Relaxed structures from a DFT study of Co substituting for Ni at the (101) twin boundary in MnP-type NiSi

They can include metastable forms and reference structures, such as a clean host or a free molecule. Learned potentials proposed many of the starting structures, and made any amorphous part.

A periodic cell (CoNi111Si112), relaxed in r2SCAN with the first 40 atoms held:
224
Lattice="6.6893 7.5588 0 -6.6893 7.5588 0 0 0 26.6576" pbc="T T T"
Si -4.18 5.128 0.208
Si 2.509 5.129 0.208
Si -0.836 4.463 0.3
Ni -2.244 6.385 0.345
Ni 0.572 6.385 0.345
Ni 4.445 6.385 0.345
Si -0.836 12.023 0.3
Ni 0.572 13.943 0.345
Ni -2.636 4.137 1.7
Ni 0.964 4.137 1.699
Ni -2.636 11.696 1.7
Ni 0.964 11.696 1.699
Si 0.841 1.821 1.822
Ni -4.182 7.773 1.778
Ni 2.507 7.773 1.778
Si -2.514 9.378 1.822
Si 0.841 9.38 1.822
Si 4.175 9.378 1.822
Ni -0.835 7.816 1.908
Ni 5.854 7.816 1.908
Ni -0.835 4.036 24.75
Ni -0.835 11.595 24.75
Si -2.514 5.599 24.836
Si 0.841 5.6 24.835
Si 4.175 5.599 24.836
Si 0.841 13.159 24.835
Ni 2.507 3.994 24.88
Ni 2.507 11.553 24.88
Ni -5.725 7.917 24.958
Ni -2.636 7.916 24.958
Ni 0.964 7.916 24.958
Ni 4.053 7.916 24.958
Ni -2.244 2.605 26.313
Ni 0.572 2.605 26.313
Ni -2.244 10.165 26.313
Ni 0.572 10.164 26.313
Si -0.836 8.243 26.357
Si 5.853 8.243 26.357
Si -4.18 8.908 26.449
Si 2.509 8.908 26.449
Si -2.507 6.303 2.585
Si 0.831 6.301 2.585
Si 4.183 6.303 2.585
Si 0.831 13.86 2.585
Si -0.836 4.366 3.194
Si -0.837 11.925 3.195
Si 2.507 4.402 3.316
Si 2.507 11.961 3.316
Si -4.183 8.86 3.829
Si 2.506 8.86 3.829
Si -0.837 1.3 3.885
Si -0.837 8.859 3.886
Ni -2.505 2.864 4.027
Ni 0.829 2.864 4.028
Ni -2.506 10.423 4.028
Ni 0.829 10.424 4.028
Ni -4.184 6.608 4.135
Ni -0.837 6.572 4.14
Ni 2.505 6.609 4.133
Ni -0.837 14.132 4.141
Ni -0.834 4.366 5.504
Ni 2.508 4.365 5.544
Ni -5.847 8.215 5.463
Ni -2.515 8.212 5.458
Ni 0.842 8.216 5.462
Ni 4.174 8.211 5.455
Ni -0.835 11.924 5.506
Ni 2.507 11.925 5.545
Si -2.508 5.947 5.681
Si 4.182 5.947 5.681
Si 0.836 5.955 5.694
Si 0.834 13.514 5.697
Si -2.509 2.854 6.295
Si 0.833 2.86 6.301
Si -2.508 10.413 6.296
Si 0.832 10.42 6.302
Si -4.184 8.493 7.038
Si -0.835 8.487 7.03
Si 2.506 8.492 7.035
Si 5.854 8.486 7.028
Si -0.838 5.392 7.636
Si 2.505 5.401 7.647
Si -0.84 12.95 7.641
Si -4.184 5.401 7.651
Ni -5.859 6.981 7.83
Ni -2.51 6.982 7.787
Ni 0.831 6.983 7.824
Ni 4.179 6.981 7.786
Ni -0.845 3.132 7.865
Ni 2.513 3.135 7.876
Ni -0.847 10.691 7.871
Ni 2.513 10.695 7.874
Ni -2.506 4.739 9.197
Ni 4.171 4.74 9.204
Ni 0.839 4.776 9.187
Ni 0.836 12.335 9.193
Ni -4.186 8.485 9.307
Ni -0.832 8.486 9.302
Ni 2.502 8.48 9.304
Ni 5.854 8.477 9.299
Si 0.83 2.486 9.441
Si 0.835 10.048 9.446
Si -2.51 10.049 9.513
Si 4.181 10.047 9.501
Si -2.504 6.947 10.016
Si 4.179 6.942 10.014
Si -5.859 6.983 10.143
Si 0.832 6.982 10.132
Si -4.182 5.046 10.748
Si -0.831 5.047 10.745
Si -0.832 12.603 10.746
Si 2.493 5.039 10.771
Ni 0.816 3.52 11.417
Ni 0.838 11.09 11.423
Si -0.851 1.958 11.499
Si -4.18 9.539 11.515
Si -0.841 9.527 11.51
Si 2.514 9.527 11.508
Ni -2.508 3.572 11.561
Ni -4.049 7.212 11.63
Ni -0.957 7.208 11.633
Ni 2.637 7.215 11.621
Ni 5.71 7.201 11.642
Ni -2.502 11.14 11.566
Ni -0.568 4.957 12.986
Co 2.218 4.966 12.981
Si 0.86 6.847 13.038
Si -5.854 6.891 13.021
Ni -0.555 12.518 12.988
Ni 2.238 12.524 12.987
Si 4.154 6.135 13.114
Si -2.506 6.205 13.118
Si -2.51 9.992 13.54
Si 4.184 9.965 13.542
Si 0.857 3.133 13.634
Si 0.838 10.663 13.634
Ni -0.546 1.199 13.668
Ni -4.447 8.74 13.674
Ni -0.566 8.735 13.671
Ni 2.232 8.741 13.672
Ni -0.965 3.425 15.027
Ni 2.646 3.424 15.033
Ni -0.965 10.988 15.028
Ni 2.642 10.986 15.027
Si 2.506 5.751 15.108
Ni -2.507 7.351 15.104
Ni 4.186 7.356 15.084
Si -0.844 13.307 15.147
Si -4.173 5.745 15.152
Si -0.844 5.744 15.152
Ni -5.852 7.308 15.234
Ni 0.826 7.317 15.243
Si -0.829 1.263 15.909
Si -4.182 8.821 15.913
Si -0.834 8.828 15.913
Si 2.507 8.816 15.909
Si 0.841 3.197 16.521
Si 0.837 10.759 16.52
Si -2.506 3.163 16.644
Si -2.507 10.722 16.647
Si 4.178 6.268 17.137
Si -2.506 6.262 17.157
Si 0.841 6.268 17.209
Si 0.836 13.825 17.212
Ni -0.825 4.699 17.354
Ni 2.506 4.707 17.351
Ni -0.832 12.263 17.353
Ni 2.503 12.26 17.355
Ni 0.837 0.992 17.468
Ni -2.506 8.514 17.464
Ni 4.184 8.516 17.459
Ni 0.837 8.556 17.47
Ni 0.834 3.2 18.83
Ni -4.175 6.913 18.785
Ni -0.841 6.91 18.787
Ni 2.517 6.915 18.782
Ni 5.845 6.911 18.786
Ni 0.834 10.76 18.831
Ni -2.508 3.202 18.872
Ni -2.506 10.76 18.874
Si -0.837 1.611 19.022
Si -4.182 9.179 19.008
Si -0.835 9.17 19.024
Si 2.509 9.179 19.008
Si -0.831 4.706 19.627
Si 2.507 4.712 19.618
Si -0.834 12.266 19.626
Si 2.506 12.271 19.623
Si -5.857 6.639 20.355
Si -2.505 6.633 20.361
Si 0.835 6.64 20.355
Si 4.184 6.634 20.361
Si 0.837 2.174 20.963
Si -2.505 9.725 20.977
Si 0.836 9.733 20.964
Si 4.183 9.726 20.977
Ni -4.18 8.144 21.113
Ni 2.509 8.143 21.113
Ni -2.512 4.432 21.201
Ni 0.845 4.435 21.195
Ni -0.833 8.144 21.155
Ni 5.856 8.145 21.155
Ni -2.515 11.991 21.2
Ni 0.842 11.994 21.196
Ni -0.835 2.794 22.518
Ni -4.182 10.387 22.523
Ni -0.836 10.352 22.518
Ni 2.506 10.388 22.524
Ni -5.86 6.644 22.629
Ni -2.503 6.643 22.63
Ni 0.831 6.644 22.628
Ni 4.185 6.643 22.629
Si -4.182 5.081 22.827
Si -0.835 5.08 22.772
Si 2.508 5.08 22.828
Si -0.837 12.638 22.772
Si -4.182 8.181 23.341
Si 2.508 8.181 23.341
Si -0.836 8.146 23.463
Si 5.853 8.146 23.463
Si 0.833 2.522 24.073
Si -2.506 10.082 24.073
Si 0.832 10.081 24.073
Si 4.184 10.082 24.073

A periodic cell (CoNi111Si112), relaxed in r2SCAN with the first 40 atoms held:
224
Lattice="6.6893 7.5588 0 -6.6893 7.5588 0 0 0 26.6576" pbc="T T T"
Si -4.18 5.128 0.208
Si 2.509 5.129 0.208
Si -0.836 4.463 0.3
Ni -2.244 6.385 0.345
Ni 0.572 6.385 0.345
Ni 4.445 6.385 0.345
Si -0.836 12.023 0.3
Ni 0.572 13.943 0.345
Ni -2.636 4.137 1.7
Ni 0.964 4.137 1.699
Ni -2.636 11.696 1.7
Ni 0.964 11.696 1.699
Si 0.841 1.821 1.822
Ni -4.182 7.773 1.778
Ni 2.507 7.773 1.778
Si -2.514 9.378 1.822
Si 0.841 9.38 1.822
Si 4.175 9.378 1.822
Ni -0.835 7.816 1.908
Ni 5.854 7.816 1.908
Ni -0.835 4.036 24.75
Ni -0.835 11.595 24.75
Si -2.514 5.599 24.836
Si 0.841 5.6 24.835
Si 4.175 5.599 24.836
Si 0.841 13.159 24.835
Ni 2.507 3.994 24.88
Ni 2.507 11.553 24.88
Ni -5.725 7.917 24.958
Ni -2.636 7.916 24.958
Ni 0.964 7.916 24.958
Ni 4.053 7.916 24.958
Ni -2.244 2.605 26.313
Ni 0.572 2.605 26.313
Ni -2.244 10.165 26.313
Ni 0.572 10.164 26.313
Si -0.836 8.243 26.357
Si 5.853 8.243 26.357
Si -4.18 8.908 26.449
Si 2.509 8.908 26.449
Si -2.506 6.303 2.585
Si 0.832 6.301 2.585
Si 4.183 6.303 2.585
Si 0.832 13.86 2.585
Si -0.836 4.367 3.195
Si -0.836 11.925 3.194
Si 2.508 4.402 3.317
Si 2.507 11.961 3.316
Si -4.182 8.86 3.83
Si 2.507 8.86 3.829
Si -0.836 1.301 3.885
Si -0.836 8.859 3.885
Ni -2.505 2.864 4.027
Ni 0.83 2.865 4.029
Ni -2.504 10.423 4.028
Ni 0.83 10.423 4.028
Ni -4.183 6.608 4.134
Ni -0.835 6.572 4.141
Ni 2.506 6.608 4.135
Ni -0.836 14.132 4.139
Ni -0.833 4.367 5.504
Ni 2.509 4.365 5.546
Ni -5.847 8.216 5.462
Ni -2.512 8.212 5.458
Ni 0.842 8.215 5.463
Ni 4.177 8.212 5.455
Ni -0.833 11.925 5.503
Ni 2.509 11.924 5.545
Si -2.506 5.947 5.682
Si 4.183 5.947 5.681
Si 0.837 5.955 5.697
Si 0.836 13.514 5.693
Si -2.505 2.854 6.295
Si 0.833 2.861 6.303
Si -2.505 10.414 6.296
Si 0.832 10.419 6.301
Si -4.182 8.493 7.034
Si -0.833 8.487 7.034
Si 2.507 8.492 7.033
Si 5.855 8.487 7.031
Si -4.183 5.4 7.649
Si -0.836 5.394 7.638
Si -0.836 12.952 7.634
Si 2.509 5.399 7.655
Ni -5.855 6.983 7.824
Ni -2.509 6.982 7.787
Ni 0.835 6.981 7.83
Ni 4.181 6.981 7.786
Ni -0.844 3.133 7.87
Ni 2.517 3.135 7.875
Ni -0.843 10.69 7.871
Ni 2.515 10.694 7.87
Ni -2.508 4.74 9.197
Ni 4.194 4.74 9.203
Ni 0.834 4.776 9.193
Ni 0.831 12.335 9.187
Ni -4.184 8.486 9.302
Ni -0.83 8.484 9.308
Ni 2.508 8.478 9.299
Ni 5.86 8.48 9.304
Si 0.836 2.49 9.445
Si 0.841 10.045 9.441
Si -2.507 10.049 9.513
Si 4.18 10.047 9.501
Si -2.513 6.947 10.017
Si 4.183 6.942 10.014
Si -5.852 6.982 10.132
Si 0.84 6.983 10.143
Si -4.187 5.047 10.745
Si -0.835 5.047 10.748
Si 2.504 5.044 10.746
Si -0.821 12.598 10.771
Ni 0.831 3.531 11.422
Ni 0.854 11.079 11.417
Si -0.845 1.968 11.508
Si -4.179 9.527 11.51
Si -0.84 9.54 11.515
Si 2.52 9.517 11.499
Ni -2.511 3.573 11.56
Ni -4.062 7.208 11.632
Ni -0.968 7.213 11.63
Ni 2.651 7.201 11.641
Ni 5.724 7.215 11.622
Ni -2.517 11.141 11.565
Ni -0.568 4.965 12.987
Ni 2.226 4.959 12.987
Si -5.878 6.848 13.039
Si 0.837 6.891 13.022
Co -0.547 12.526 12.981
Ni 2.24 12.517 12.986
Si 4.206 6.137 13.114
Si -2.513 6.208 13.118
Si -2.507 9.994 13.54
Si 4.178 9.968 13.542
Si 0.835 3.104 13.633
Si 0.816 10.692 13.634
Ni -0.562 1.183 13.672
Ni -4.451 8.735 13.671
Ni -0.57 8.74 13.674
Ni 2.218 8.758 13.668
Ni -0.97 3.428 15.026
Ni 2.636 3.429 15.029
Ni -0.974 10.984 15.031
Ni 2.636 10.984 15.028
Si 2.513 5.749 15.146
Ni -2.512 7.352 15.105
Ni 4.174 7.356 15.084
Si -0.838 13.31 15.108
Si -4.175 5.745 15.152
Si -0.847 5.746 15.152
Ni -5.845 7.318 15.243
Ni 0.834 7.308 15.234
Si -0.835 1.258 15.909
Si -4.183 8.827 15.913
Si -0.835 8.822 15.913
Si 2.501 8.822 15.909
Si 0.834 3.2 16.52
Si 0.83 10.756 16.521
Si -2.509 3.163 16.644
Si -2.509 10.722 16.647
Si 4.184 6.268 17.137
Si -2.51 6.263 17.157
Si 0.836 6.266 17.212
Si 0.832 13.827 17.209
Ni -0.83 4.701 17.355
Ni 2.505 4.705 17.353
Ni -0.833 12.266 17.351
Ni 2.498 12.259 17.354
Ni 0.834 0.997 17.47
Ni -2.508 8.515 17.464
Ni 4.181 8.516 17.459
Ni 0.834 8.552 17.468
Ni 0.832 3.201 18.831
Ni -4.178 6.913 18.783
Ni -0.844 6.91 18.789
Ni 2.515 6.914 18.782
Ni 5.843 6.911 18.786
Ni 0.833 10.759 18.83
Ni -2.51 3.202 18.872
Ni -2.511 10.76 18.874
Si -0.839 1.612 19.022
Si -4.185 9.178 19.01
Si -0.838 9.172 19.021
Si 2.507 9.178 19.008
Si -0.834 4.707 19.628
Si 2.506 4.713 19.622
Si -0.835 12.266 19.623
Si 2.504 12.271 19.622
Si -5.859 6.64 20.355
Si -2.508 6.634 20.361
Si 0.834 6.639 20.355
Si 4.182 6.634 20.361
Si 0.835 2.175 20.964
Si -2.508 9.725 20.977
Si 0.835 9.733 20.963
Si 4.181 9.726 20.977
Ni -4.183 8.143 21.114
Ni 2.508 8.143 21.114
Ni -2.516 4.432 21.201
Ni 0.842 4.435 21.196
Ni -0.835 8.145 21.154
Ni 5.854 8.144 21.154
Ni -2.514 11.991 21.2
Ni 0.84 11.994 21.195
Ni -0.836 2.794 22.518
Ni -4.183 10.388 22.524
Ni -0.836 10.352 22.518
Ni 2.505 10.388 22.523
Ni -5.86 6.644 22.629
Ni -2.505 6.643 22.629
Ni 0.83 6.644 22.629
Ni 4.185 6.643 22.629
Si -4.183 5.081 22.828
Si -0.837 5.08 22.772
Si 2.507 5.081 22.828
Si -0.837 12.638 22.773
Si -4.182 8.181 23.342
Si 2.507 8.181 23.342
Si -0.836 8.146 23.463
Si 5.853 8.146 23.463
Si 0.832 2.522 24.072
Si -2.506 10.082 24.073
Si 0.832 10.081 24.073
Si 4.183 10.082 24.073

A slab (CoNi111Si112), relaxed in r2SCAN with the first 40 atoms held:
224
Lattice="6.6893 7.5588 0 -6.6893 7.5588 0 0 0 38.27" pbc="T T F"
Ni -0.835 4.032 16.086
Ni -0.835 11.591 16.086
Ni 2.51 3.987 16.232
Si -2.513 5.596 16.167
Si 0.843 5.596 16.166
Si 4.176 5.596 16.167
Ni 2.51 11.546 16.232
Si 0.843 13.155 16.166
Ni -5.717 7.916 16.297
Ni -2.641 7.917 16.297
Ni 0.972 7.916 16.297
Ni 4.048 7.916 16.297
Ni -2.233 2.606 17.647
Ni 0.563 2.605 17.648
Ni -2.233 10.165 17.647
Ni 0.563 10.163 17.648
Si -0.835 8.24 17.679
Si 5.854 8.24 17.679
Si -4.179 8.942 17.774
Si 2.51 8.942 17.774
Si -4.178 5.164 18.203
Si 2.511 5.164 18.203
Si -0.835 4.461 18.295
Ni -2.232 6.383 18.331
Ni 0.562 6.382 18.329
Ni 4.457 6.383 18.331
Si -0.835 12.02 18.295
Ni 0.562 13.941 18.329
Ni -2.638 4.144 19.686
Ni 0.971 4.143 19.681
Ni -2.638 11.704 19.686
Ni 0.971 11.702 19.681
Si 0.845 1.825 19.814
Ni -4.18 7.777 19.752
Ni 2.509 7.777 19.752
Si -2.514 9.383 19.81
Si 0.845 9.383 19.814
Si 4.175 9.383 19.81
Ni -0.833 7.823 19.89
Ni 5.856 7.823 19.89
Ni -0.836 3.482 6.493
Ni 2.509 3.48 6.496
Si -4.18 5.721 6.548
Si 2.511 5.721 6.548
Ni -5.85 7.279 6.548
Ni -2.512 7.279 6.549
Ni 0.841 7.279 6.548
Ni 4.179 7.279 6.549
Ni -0.836 11.04 6.493
Ni 2.509 11.039 6.496
Si -0.835 5.725 6.551
Si -0.835 13.282 6.55
Si -0.836 1.274 7.085
Si -4.181 8.832 7.094
Si -0.836 8.831 7.086
Si 2.51 8.832 7.094
Si -2.506 3.148 7.88
Si 0.835 3.147 7.88
Si -2.506 10.706 7.88
Si 0.835 10.706 7.88
Si -2.507 6.268 8.539
Si 0.837 6.268 8.538
Si 4.184 6.267 8.539
Si 0.836 13.826 8.539
Ni -0.835 4.716 8.748
Ni 2.51 4.717 8.748
Ni -0.835 12.274 8.749
Ni 2.509 12.275 8.748
Ni 0.831 0.974 8.788
Ni -2.503 8.533 8.788
Ni 0.832 8.533 8.788
Ni 4.187 8.533 8.788
Ni -4.18 6.922 10.15
Ni 2.509 6.922 10.15
Ni -2.508 3.211 10.178
Ni 0.836 3.211 10.178
Ni -0.835 6.919 10.156
Ni 5.854 6.919 10.156
Ni -2.508 10.769 10.178
Ni 0.836 10.769 10.178
Si -0.837 1.619 10.32
Si -4.181 9.183 10.303
Si -0.837 9.177 10.319
Si 2.508 9.183 10.303
Si -0.834 4.713 10.988
Si 2.511 4.719 10.983
Si -0.834 12.272 10.988
Si 2.511 12.278 10.983
Si -5.854 6.637 11.705
Si -2.505 6.638 11.704
Si 0.835 6.637 11.704
Si 4.184 6.638 11.705
Si 0.837 2.176 12.283
Si -2.505 9.734 12.283
Si 0.837 9.734 12.283
Si 4.184 9.734 12.283
Ni -4.18 8.157 12.445
Ni 2.51 8.157 12.445
Ni -0.834 8.155 12.487
Ni 5.856 8.155 12.488
Ni -2.512 4.43 12.55
Ni 0.845 4.431 12.551
Ni -2.512 11.989 12.55
Ni 0.845 11.99 12.551
Ni -0.836 2.787 13.848
Ni -0.836 10.346 13.848
Ni -4.18 10.383 13.854
Ni 2.509 10.383 13.854
Ni -5.858 6.643 13.975
Ni -2.504 6.643 13.975
Ni 0.832 6.643 13.975
Ni 4.186 6.643 13.975
Si -0.836 5.077 14.112
Si -0.836 12.636 14.112
Si -4.18 5.074 14.173
Si 2.51 5.074 14.173
Si -4.18 8.181 14.673
Si 2.51 8.181 14.673
Si -0.835 8.145 14.798
Si 5.854 8.145 14.798
Si 0.834 2.522 15.405
Si -2.506 10.081 15.405
Si 0.834 10.081 15.405
Si 4.183 10.08 15.405
Si -2.506 6.311 20.572
Si 0.833 6.308 20.569
Si 4.185 6.311 20.572
Si 0.834 13.866 20.57
Si -0.834 4.373 21.178
Si -0.834 11.931 21.18
Si 2.509 4.409 21.302
Si 2.508 11.967 21.303
Si -4.179 8.863 21.809
Si 2.509 8.863 21.808
Si -0.834 1.306 21.867
Si -0.837 8.864 21.868
Ni -2.503 2.87 22.008
Ni 0.833 2.871 22.003
Ni -2.504 10.428 22.011
Ni 0.831 10.429 22.004
Ni -4.184 6.612 22.125
Ni -0.834 6.577 22.128
Ni 2.506 6.612 22.123
Ni -0.832 14.136 22.13
Ni -5.84 8.219 23.442
Ni -2.518 8.217 23.441
Ni 0.846 8.219 23.44
Ni 4.174 8.217 23.434
Ni -0.829 4.38 23.488
Ni 2.504 4.377 23.53
Ni -0.828 11.937 23.492
Ni 2.506 11.938 23.533
Si 4.184 5.949 23.668
Si -2.505 5.952 23.671
Si 0.836 5.966 23.691
Si 0.836 13.527 23.698
Si -2.505 2.861 24.273
Si 0.835 2.861 24.273
Si -2.508 10.42 24.278
Si 0.834 10.421 24.273
Si -0.827 0.94 24.99
Si -4.188 8.503 25.025
Si -0.828 8.499 24.997
Si 2.504 8.505 25.01
Si -4.189 5.418 25.65
Si -0.829 5.408 25.633
Si 2.501 5.413 25.645
Si -0.827 12.964 25.64
Ni -0.836 3.153 25.836
Ni 2.506 3.153 25.848
Ni -5.855 6.989 25.846
Ni -2.508 6.998 25.761
Ni 0.837 6.989 25.835
Ni 4.181 6.994 25.752
Ni -0.836 10.709 25.835
Ni 2.509 10.718 25.843
Ni 4.184 4.733 27.174
Ni -2.503 4.751 27.182
Ni 0.833 4.793 27.217
Ni 5.862 8.473 27.247
Ni 0.839 12.359 27.226
Ni -4.203 8.472 27.302
Ni -0.817 8.478 27.262
Ni 2.497 8.473 27.276
Si 0.842 2.509 27.408
Si -2.521 10.052 27.445
Si 0.848 10.074 27.406
Si 4.17 10.067 27.43
Si -2.492 6.933 27.984
Si 4.205 6.92 27.971
Si -5.868 6.993 28.224
Si 0.848 6.986 28.192
Si -4.153 5.047 28.8
Si 2.526 5.027 28.779
Si -0.847 5.053 28.806
Si -0.854 12.626 28.804
Si -0.868 1.959 29.269
Si -0.848 9.552 29.294
Si -4.181 9.544 29.407
Si 2.526 9.549 29.361
Ni 0.815 3.5 29.458
Ni 0.84 11.068 29.457
Ni -2.487 3.545 29.623
Ni -2.497 11.105 29.613
Ni -3.893 7.239 29.703
Ni -1.058 7.246 29.693
Ni 2.773 7.241 29.667
Co 5.609 7.239 29.673
Ni -0.357 5.072 31.016
Ni 2.142 5.109 30.978
Si -2.461 5.749 30.988
Si 4.235 5.782 30.954
Si -5.877 7.05 30.994
Ni -0.373 12.619 31.009
Ni 2.121 12.674 30.999
Si 0.857 7.043 31.055
Si 4.257 8.765 31.105
Si -2.444 8.931 31.164
Ni -0.266 1.524 31.322
Ni -0.262 9.046 31.345
Ni -4.599 8.887 31.504
Ni 2.1 8.936 31.452
Si 1.042 3.314 31.796
Si 0.978 10.886 31.81

A slab (CoNi111Si112), relaxed in r2SCAN with the first 40 atoms held:
224
Lattice="6.6893 7.5588 0 -6.6893 7.5588 0 0 0 38.27" pbc="T T F"
Ni -0.835 4.032 16.086
Ni -0.835 11.591 16.086
Ni 2.51 3.987 16.232
Si -2.513 5.596 16.167
Si 0.843 5.596 16.166
Si 4.176 5.596 16.167
Ni 2.51 11.546 16.232
Si 0.843 13.155 16.166
Ni -5.717 7.916 16.297
Ni -2.641 7.917 16.297
Ni 0.972 7.916 16.297
Ni 4.048 7.916 16.297
Ni -2.233 2.606 17.647
Ni 0.563 2.605 17.648
Ni -2.233 10.165 17.647
Ni 0.563 10.163 17.648
Si -0.835 8.24 17.679
Si 5.854 8.24 17.679
Si -4.179 8.942 17.774
Si 2.51 8.942 17.774
Si -4.178 5.164 18.203
Si 2.511 5.164 18.203
Si -0.835 4.461 18.295
Ni -2.232 6.383 18.331
Ni 0.562 6.382 18.329
Ni 4.457 6.383 18.331
Si -0.835 12.02 18.295
Ni 0.562 13.941 18.329
Ni -2.638 4.144 19.686
Ni 0.971 4.143 19.681
Ni -2.638 11.704 19.686
Ni 0.971 11.702 19.681
Si 0.845 1.825 19.814
Ni -4.18 7.777 19.752
Ni 2.509 7.777 19.752
Si -2.514 9.383 19.81
Si 0.845 9.383 19.814
Si 4.175 9.383 19.81
Ni -0.833 7.823 19.89
Ni 5.856 7.823 19.89
Ni -0.836 3.484 6.493
Ni 2.509 3.48 6.496
Si -4.182 5.721 6.548
Si 2.512 5.721 6.548
Ni -5.851 7.279 6.548
Ni -2.513 7.28 6.548
Ni 0.843 7.28 6.548
Ni 4.181 7.279 6.548
Ni -0.835 11.039 6.493
Ni 2.509 11.039 6.496
Si -0.835 13.281 6.55
Si -0.836 5.727 6.551
Si -0.835 1.275 7.084
Si -4.183 8.832 7.094
Si -0.836 8.83 7.087
Si 2.511 8.832 7.094
Si -2.506 3.148 7.88
Si 0.835 3.148 7.88
Si -2.506 10.706 7.88
Si 0.836 10.706 7.88
Si -2.507 6.268 8.539
Si 0.838 6.268 8.538
Si 4.184 6.268 8.539
Si 0.836 13.827 8.538
Ni -0.835 4.717 8.748
Ni 2.51 4.717 8.748
Ni -0.835 12.274 8.748
Ni 2.509 12.276 8.748
Ni 0.83 0.975 8.788
Ni -2.504 8.533 8.788
Ni 0.832 8.533 8.788
Ni 4.188 8.534 8.788
Ni -4.181 6.922 10.15
Ni 2.51 6.922 10.15
Ni -2.508 3.211 10.177
Ni 0.835 3.211 10.177
Ni -0.835 6.92 10.155
Ni 5.854 6.92 10.156
Ni -2.508 10.769 10.177
Ni 0.836 10.77 10.177
Si -0.837 1.619 10.32
Si -4.182 9.183 10.303
Si -0.837 9.178 10.319
Si 2.509 9.183 10.303
Si -0.834 4.714 10.988
Si 2.511 4.719 10.983
Si -0.834 12.272 10.988
Si 2.511 12.278 10.983
Si -5.854 6.637 11.704
Si -2.505 6.638 11.704
Si 0.836 6.638 11.704
Si 4.184 6.638 11.705
Si 0.837 2.176 12.283
Si -2.505 9.734 12.283
Si 0.837 9.735 12.282
Si 4.184 9.734 12.283
Ni -4.18 8.158 12.445
Ni 2.51 8.158 12.445
Ni -0.834 8.156 12.487
Ni 5.856 8.156 12.488
Ni -2.512 4.431 12.55
Ni 0.845 4.431 12.55
Ni -2.512 11.989 12.55
Ni 0.845 11.99 12.551
Ni -0.836 2.787 13.848
Ni -0.836 10.346 13.848
Ni -4.18 10.383 13.854
Ni 2.509 10.383 13.854
Ni -5.858 6.643 13.975
Ni -2.504 6.643 13.975
Ni 0.832 6.643 13.975
Ni 4.186 6.643 13.975
Si -0.835 5.077 14.112
Si -0.835 12.636 14.112
Si -4.18 5.074 14.173
Si 2.51 5.074 14.173
Si -4.18 8.181 14.673
Si 2.51 8.181 14.673
Si -0.835 8.145 14.798
Si 5.854 8.145 14.798
Si 0.835 2.522 15.406
Si -2.506 10.081 15.405
Si 0.834 10.081 15.405
Si 4.183 10.08 15.405
Si -2.505 6.309 20.572
Si 0.834 6.308 20.569
Si 4.185 6.311 20.571
Si 0.834 13.866 20.569
Si -0.833 4.371 21.178
Si -0.833 11.931 21.177
Si 2.508 4.408 21.301
Si 2.508 11.966 21.302
Si -4.18 8.862 21.813
Si 2.509 8.863 21.812
Si -0.834 1.305 21.87
Si -0.834 8.863 21.87
Ni -2.503 2.869 22.009
Ni 0.833 2.869 22.011
Ni -2.503 10.428 22.008
Ni 0.832 10.428 22.011
Ni -4.182 6.612 22.121
Ni -0.833 6.576 22.126
Ni 2.506 6.614 22.12
Ni -0.833 14.136 22.125
Ni -5.845 8.22 23.449
Ni -2.512 8.217 23.437
Ni 0.845 8.22 23.45
Ni 4.177 8.219 23.437
Ni -0.827 4.375 23.487
Ni 2.506 4.376 23.528
Ni -0.829 11.935 23.485
Ni 2.505 11.935 23.529
Si -2.505 5.951 23.668
Si 0.838 5.966 23.686
Si 4.184 5.953 23.667
Si 0.836 13.525 23.686
Si -2.505 2.862 24.277
Si 0.839 2.863 24.284
Si -2.505 10.419 24.273
Si 0.83 10.422 24.284
Si -4.178 8.503 25.023
Si -0.834 8.497 25.018
Si 2.51 8.504 25.021
Si 5.856 8.498 25.016
Si -4.186 5.412 25.639
Si -0.83 5.404 25.625
Si 2.505 5.412 25.635
Si -0.832 12.963 25.621
Ni -0.837 3.149 25.84
Ni 2.523 3.149 25.849
Ni -5.854 6.994 25.828
Ni -2.507 6.989 25.762
Ni 0.834 6.994 25.828
Ni 4.183 6.992 25.766
Ni -0.85 10.705 25.845
Ni 2.51 10.711 25.845
Ni -2.504 4.742 27.178
Ni 0.844 4.794 27.185
Ni 4.186 4.758 27.167
Ni 0.83 12.353 27.185
Ni -0.821 0.934 27.288
Ni -4.18 8.496 27.291
Ni -0.832 8.495 27.291
Ni 2.498 8.493 27.288
Si 0.843 2.508 27.408
Si 0.832 10.066 27.409
Si -2.506 10.087 27.517
Si 4.183 10.065 27.463
Si -2.506 6.943 27.991
Si 4.184 6.948 27.994
Si -5.856 6.989 28.173
Si 0.841 6.989 28.173
Si -4.174 5.063 28.749
Si 2.526 5.036 28.758
Si -0.839 5.063 28.751
Si -0.849 12.595 28.76
Si -0.845 1.989 29.42
Ni 0.823 3.536 29.4
Si 2.519 9.547 29.423
Si -4.163 9.573 29.433
Si -0.852 9.573 29.431
Ni 0.854 11.096 29.4
Ni -2.508 3.607 29.602
Ni -4 7.233 29.627
Ni -1.015 7.234 29.629
Ni 2.691 7.221 29.637
Ni 5.672 7.222 29.64
Co -2.507 11.179 29.599
Si 4.183 5.778 30.819
Si -2.507 5.869 30.896
Ni 2.086 5.047 30.97
Ni -0.435 5.053 30.968
Si -5.847 6.985 31.042
Si 0.833 6.985 31.042
Ni -0.409 12.605 30.972
Ni 2.111 12.613 30.967
Si 4.183 9.518 31.356
Si -2.506 9.638 31.358
Ni -0.39 1.309 31.496
Ni -4.595 8.86 31.511
Ni -0.416 8.864 31.508
Ni 2.069 8.864 31.5
Si 0.854 3.173 31.669
Si 0.832 10.732 31.669
